Crystal; Case; Method; Remark; Result
NH(ads) → H(ads) + N(ads) on Mo(110) at 7.1 nm⁻² NH precoverage; surface cell area 1.12 nm²; optB88-vdW//rev-vdW-DF2; "the same calculation in rev-vdW-DF2 missed its lab check on clean surfaces' barriers; the layer has a lower arrangement that the search missed; the layer rearranges into a higher form than its reference, and a lower one may exist; the search may have missed a lower arrangement of the layer"; "reverse Ea relative to isolated adsorbed products 1.50 eV; ΔETS relative to the clean surface (gas-phase reference for both) 0.47 eV"
surface reaction Si2H6* → SiH3SiH2* + H* over Ru(0001) in the presence of 1.9 adsorbed acac groups per nm²; 1.59 nm² cell, acac: acetylacetonate; RPBE//rev-vdW-DF2; "an adsorbate has partly split; an adsorbed state may be short-lived"; reverse Ea relative to isolated adsorbed products 0.26 eV
SiH4(ad) → SiH3(ad) + H(ad) on Co/Si-terminated CoSi(100) precovered with 20.5 × 10¹⁴ Co atoms/cm²; surface cell area 1.17 nm²; optB88-vdW//rev-vdW-DF2; "the same calculation in rev-vdW-DF2 missed its lab check on clean surfaces' barriers; an adsorbed state may be short-lived; the barrier may be too low, as DFT didn't follow the whole path"; reverse Ea relative to isolated adsorbed products 0.92 eV
H–H bond breaking (H2* → 2 H*) on Rh(111) at an acac precoverage of 1.3 per nm²; 1.57 nm² cell, acac: acetylacetonate; RPBE//rev-vdW-DF2; -; "reverse Ea relative to isolated adsorbed products 0.56 eV; apparent activation barrier, referenced to the gas-phase reactant -0.14 eV"
reaction Al(CH3)* → Al* + CH3* on Al/Sc-terminated Al3Sc(111) precovered with 9.5 C per nm²; surface cell area 1.16 nm²; RPBE//rev-vdW-DF2; "the surface itself rearranges; the layer rearranges into a lower form than its reference; an adsorbed state may be short-lived; the layer has a lower arrangement that the search missed; the barrier may be far too high, as the path may not begin at the reactant's lowest pose; may include a further rebuilding of the surface; the products may have a lower form, or attract; the top lies below the separated reactants or products"; reverse Ea relative to isolated adsorbed products -0.42 eV
MoO2Cl2(ads) → MoO2Cl(ads) + Cl(ads) on MoSi2(112) (tetragonal, Si termination, O precoverage 12.1 nm⁻²); surface cell area 1.24 nm²; RPBE//rev-vdW-DF2; "the surface itself rearranges; the layer rearranges into a higher form than its reference, and a lower one may exist; the layer has a lower arrangement that the search missed; the saddle has no imaginary mode on a rigid slab; may include a further rebuilding of the surface; DFT didn't follow the whole path"; reverse Ea relative to isolated adsorbed products 1.78 eV
Ir–F bond scission in IrF* to give Ir* and F* on Si-modified Ir(111) (16.5 Si adatoms per nm²); surface cell area 1.03 nm²; r²SCAN+rVV10//rev-vdW-DF2; "the same calculation in rev-vdW-DF2 missed its lab check on clean surfaces' barriers; the surface itself rearranges; the layer has a lower arrangement that the search missed; the barrier may be far too high, as the path may not begin at the reactant's lowest pose; counts from the reactant's rearranged layer; the top may be too high, as its layer is in a higher form than the reactant's; the layer is metastable"; reverse Ea relative to isolated adsorbed products 2.14 eV
reaction Ni(Cp)* → Ni* + (Cp)* on Al/Ni-terminated NiAl(110) precovered with 12.8 Al per nm²; surface cell area 0.94 nm²; RPBE//rev-vdW-DF2; "the surface itself rearranges; the barrier may be too high, as the path starts above the reactants' lowest state; the saddle is mainly another motion than the bond's breaking"; reverse Ea relative to isolated adsorbed products 1.40 eV